{"formula": "the gas-phase ligand exchange Ir(MeCp)(chd) + AlH3 → IrH(chd) + AlH2(MeCp)", "case": "chd: 1,3-cyclohexadiene", "xc": "PW6B95-D3(BJ)//ωB97X-D3(BJ)", "remark": "not checked against measurements", "ΔH_r(T = 298 K) [kJ mol⁻¹]": 148.4}
{"formula": "one Zn atom on free-standing single-layer h-BN with a one-ring hole of six atoms, mono-H-terminated at its 6 rim atoms", "case": "at its final position after adsorption", "xc": "r²SCAN+rVV10", "electrons lost by Zn according to Bader charge analysis [e]": 0.04, "Hirshfeld spin moment of Zn [μ_B]": 0.00, "total magnetic moment [μ_B]": 0, "r_min(Zn–H) [Å]": 3.18, "r_min(Zn–B) [Å]": 3.82}
{"formula": "surface reaction RhCl(CO)₂* + B* ⟶ Rh(CO)₂* + BCl* on the Rh(211) slab", "xc": "harmonic transition-state theory on optB88-vdW//rev-vdW-DF2", "remark": "the same calculation in rev-vdW-DF2 missed its lab check on barriers; a lower path, on which other bonds change too, may exist; the barrier may be too low, as DFT didn't follow the whole path", "base-10 logarithm of the per-site forward rate constant in s⁻¹ at 200 °C and unit coverages": 0.8, "base-10 logarithm of the per-site forward rate constant in s⁻¹ at 300 °C and unit coverages": 2.9, "base-10 logarithm of the per-site forward rate constant in s⁻¹ at 400 °C and unit coverages": 4.4, "log10 of the reverse rate constant in s⁻¹ at 300 °C, per site at unit coverages": 3.2}
{"formula": "gaseous InBr2⁺", "case": "singlet, cation of: indium dibromide", "xc": "ωB97X-D3(BJ)", "Hirshfeld charge on In [e]": 0.89, "Hirshfeld charge q(Br) per atom [e]": 0.05}
{"formula": "bare Cu(111) slab", "case": "reaction [C5H9O2]* + Ru(tmm)(CO)3 → [C5H9O2]Ru(tmm)(CO)2* + CO (Ru(tmm)(CO)3 = tricarbonyl(trimethylenemethane)ruthenium) at a full inhibitor layer of pivalic acid (bound by tBuCOOH → C5H9O2* + ½ H2; 3.4 per nm²), lateral cell area: 1.48 nm²", "xc": "r²SCAN+rVV10", "remark": "an unconfirmed saddle", "q_B(reacting O, TS) from Bader charge analysis [e]": -1.23, "q_B(reacting Ru, TS) from Bader charge analysis [e]": 0.89, "q_B(reacting C, TS) from Bader charge analysis [e]": 1.19}
{"formula": "ZrO₂ with an amorphous structure", "case": "reaction Zr-O + H2 → Zr-H + H-O of one molecule with one Zr-O bond, attack at the Zr of one ZrO7 unit, 2.12 Å bond taken as typical, leaving O shared by 3 Zr at 107° and 108° to this bond", "xc": "r²SCAN+rVV10", "remark": "a learned potential made the glass", "theoretical zone-center band gap of the bare supercell before adding the molecule [eV]": 4.07, "theoretical supercell band gap at Γ with the unreacted molecule nearby [eV]": 4.05}
{"formula": "monoclinic ordered Hf₀.₅Zr₀.₅O₂", "sg": "Pc", "case": "F_O-Hᵢ, polar o-phase, (001) planes stacked Hf/Zr/Hf/Zr, q = -2, O site with 2 × d(Zr–O) of 2.04–2.16 Å and 1 × d(Hf–O) of 2.13 Å", "xc": "r²SCAN", "remark": "such values missed their lab check", "O 1s E_B(defective) − E_B(pristine) in the initial-state picture for an atom 3.2 Å from the defect centre [eV]": -0.51, "O 1s E_B(defective) − E_B(pristine) in the initial-state picture for an atom 3.3 Å from the defect centre [eV]": -0.17, "O 1s E_B(defective) − E_B(pristine) in the initial-state picture for an atom 3.4 Å from the defect centre [eV]": -0.66, "O 1s E_B(defective) − E_B(pristine) in the initial-state picture for an atom 3.6 Å from the defect centre [eV]": -0.28, "O 1s E_B(defective) − E_B(pristine) in the initial-state picture for an atom 4.8 Å from the defect centre [eV]": -0.55, "O 1s E_B(defective) − E_B(pristine) in the initial-state picture for an atom 5.0 Å from the defect centre [eV]": -0.43}
{"formula": "a-HfO₂/a-InGa₃Zn₂O₈ stack", "case": "Hf atom (bonded to 7 O at 2.08 to 2.29 Å; 4.8 Å into the amorphous HfO2 from the interface) in a stack", "xc": "HSE06 ΔSCF", "remark": "atoms' shifts narrowly missed their lab check; one small model of the interface; the frozen core made Hf's shifts 21% too large in test molecules", "Hf 4f core-electron binding energy shift (ΔCEBE), with the a-HfO₂ interior average set to zero [eV]": -0.15}